Computed values

a-SiCN:H with 39 at.% H (modeled as Si36N22C28H54), reaction Si-H + CH3OH → Si-OCH3 + H2 of one molecule with one Si-H bond, 3-bond average, typical sites by PBE0-D3(BJ) on r²SCAN+rVV10 geometries (remark: the same calculation in r2SCAN+rVV10 missed its lab check on reaction energies; the glass is a bond-switching model) => net reaction energy (zero at infinitely separated molecule and glass, byproduct evolved as free gas, exothermic negative) -0.91 eV
polar orthorhombic (Pca21) Hf0.5Zr0.5O2 with Lu on 12.5% of the cation sites and compensating vacancies on 3.12% of the O sites, stress-free, one quasi-random Hf14Zr14Lu4O62 cell by r²SCAN+rVV10 => cell volume normalized per cation site 33.95 Å^3, average anion off-centering along the polar direction, relative to the fluorite sites 0.234 Å
the gas-phase reaction SiH3(NSi2H6) + H2O → SiH3(OH) + disilazane, NSi2H6: disilylamido by transition-state theory on CCSD(T)//PBE0-D3(BJ) (remark: not checked against measurements; the barrier from the reactants' complex may be much higher) => base-10 logarithm of the per-molecule reaction rate in s⁻¹ at 200 °C and p(co-reactant) = 100 Pa -10.4, base-10 logarithm of the per-molecule reaction rate in s⁻¹ at 300 °C and p(co-reactant) = 100 Pa -8.1, base-10 logarithm of the per-molecule reaction rate in s⁻¹ at 400 °C and p(co-reactant) = 100 Pa -6.5
Al_Hf–V_O pair at the 180° (010) DW in polar o-phase HfO2 (Pca2_1), tetragonal mode preserved across the wall, polar layers in registry, q = +1, defect pair at (0, 0, 0) and (-0.25, -0.25, 0.25) in the nonpolar parent cell, 3-fold coordinated O site, one pair per 53 Å² of wall by LDA on r²SCAN+rVV10 geometries (remark: not checked against measurements; the wall slides freely from some places; the wall is held partway through a step, so it depends on the defects' spacing; uncorrected for its images' field, which can attract the wall) => defect–wall interaction energy, with attraction counted as positive 1.298 eV
complex of added hydrogen and a trivalent carbon center (back-bonded to three Si) near the interface in SiO2-covered 4H-SiC(11-20), 0.9 Å into the 4H-SiC from interface 2 by r2SCAN meta-GGA (remark: one site in one model; this method missed its lab check) => C–H separation at charge state 0 1.092 Å, harmonic ν(C-H) at charge state 0 3080 1/cm, anharmonic C–H stretching frequency, charge state 0 2963 1/cm, harmonic vibrational frequency of the C-D stretch, charge 0 2261 1/cm, anharmonic C-D stretch wavenumber at charge state 0 2198 1/cm
the gas-phase ion-pair formation e⁻ + GeH2(OH2) → GeH(OH2)⁺ + H⁻ + e⁻ by B2GP-PLYP-D3(BJ)//ωB97X-D3(BJ) (remark: not checked against measurements) => thermochemical threshold at 0 K 8.80 eV
gas-phase dissociative ionization e⁻ + V(vinyl)Cl3 → V(vinyl)Cl2 + Cl⁺ + 2 e⁻ by CCSD(T)//ωB97X-D3(BJ) (remark: not checked against measurements; some of this molecule's thresholds have a large triples correction) => thermochemical threshold at 0 K 16.27 eV
SnO2 (P42/mnm) with F on 1.56% of the O sites (8.6×10²⁰ cm⁻³), periodic array of neutral dopants, at the undoped r2SCAN lattice, no spin-orbit coupling by HSE06 on r²SCAN geometries (remark: not checked against measurements) => v_doped/v_undoped (band velocity at the Fermi surface, supercell folding corrected) 1.01, spectral weight of the unfolded band at the Fermi surface 98 %, F band character at E_F 0.5 %, fraction of the band on the replaced host atom prior to doping, at the Fermi surface 0.7 %
SiO2 on Si0.5Ge0.5(001) with the in-plane lattice parameter of the Si0.5Ge0.5 fixed to that of Si, Si dangling bond (backed by two Si and one Ge, a model of the Pb1 centre) near the interface, 1.0 Å into the Si0.5Ge0.5 from interface 1, total charge +1, reaction: Si-H + H in a bond of the channel → bare Si + H2 by HSE06 hybrid DFT (remark: one path at one site in one model; this method missed its lab check) => activation energy for the reverse reaction, E_a,r 0.70 eV
reaction O2* → 2 O* on Ru(0001) precovered with 1.3 dmbd per nm², 1.59 nm² cell, dmbd: 2,3-dimethylbutadiene by harmonic transition-state theory on rev-vdW-DF2 (remark: this method missed its lab check on clean surfaces' barriers) => log10(k_rev/s⁻¹) at 300 °C, per site at unit coverages -20.4
Mo(321) with adsorbed CH3C(CH3)N by RPBE//rev-vdW-DF2 (remark: the same calculation in rev-vdW-DF2 missed its lab check) => formation energy relative to CH4(g), NH3(g) and H2(g) 2.28 eV
amorphous HfO2 with 6.7 OH per nm², carrying the product of O-H* + MoO2Cl2 → O-MoO2Cl* + HCl, reaction MoO2Cl* + H2 → MoHOCl(OH)*, 1.19 nm² cell by rev-vdW-DF2//r²SCAN+rVV10 (remark: not checked against measurements; one patch of a glass that a learned potential made) => energy of the adsorbed products relative to the separated reactants 0.36 eV
wurtzite GaN with Ca on 12.5% of the cation sites and Hf on 12.5% of the cation sites, stress-free, one quasi-random Ga36Ca6Hf6N48 cell, uniform polarization reversal through the layered hexagonal structure by r²SCAN+rVV10 (remark: not checked against measurements) => ΔE_sw (switching barrier) 278.3 meV per formula unit, reaction energy of polarization switching, E_final − E_initial, without dopant rearrangement -3.2 meV per formula unit, P_s = ΔP/2 along the c axis 118.6 μC/cm²
bare (001) surface of C54-TiSi2, N atom (in N2; bonded to N, and to Ti of the surface) of reacted N2O (split into N2 (on Ti) and O (on Si and Ti)), θ = 0.64 nm⁻² by RPBE ΔSCF on r²SCAN+rVV10 geometries (remark: not checked against measurements; the thin slab distorts; the surface is metastable, as it has a lower form; other products may be lower) => core-level N 1s binding-energy shift (relative to N bonded to N and O in gaseous N2O, after adding the adsorbate-free surface's work function) -8.74 eV
GaMe3 adsorbed on Ir(111), with a quarter layer of O in fcc hollows (2×2), molecular adsorbate, areal density 0.98 nm⁻² by r²SCAN+rVV10 (remark: at best metastable, as a reacted form is lower in r2SCAN+rVV10) => E_def,surf 0.02 eV, adsorbate preparation energy 0.20 eV, interaction energy (E_int) of the distorted fragments, adsorbate and surface -1.19 eV, E_ads,nl (nonlocal dispersion part of the adsorption energy) -0.61 eV
methyl-terminated amorphous SiO2 with residual OH (2.8 Si-CH3 and 1.4 OH per nm²), a model of SiOCH, reaction O-H* + Ru(C6H6)(chd) → O-Ru(C6H6)(chd·H)* (Ru(C6H6)(chd) = (benzene)(1,3-cyclohexadiene)ruthenium) at a full inhibitor layer of (dimethylamino)trimethylsilane (bound by SiMe3(NMe2) + H* → SiC3H9* + C2H7N; 0.7 per nm²), 1.45 nm² supercell by r²SCAN+rVV10 (remark: one patch of a glass that a learned potential made; the slab may have a lower form) => reacting H-C distance at the transition state 1.47 Å, reacting Ru-O distance at the transition state 2.18 Å, reacting O-H distance at the transition state 1.15 Å, reacting Ru-C distance at the transition state 3.40 Å